Calculated properties

Formula & Symmetry & System & Method & Surface energy [J/m²] \\
\hline
Co7Zn & Fm-3m & (100) surface & r2SCAN meta-GGA & 2.22 \\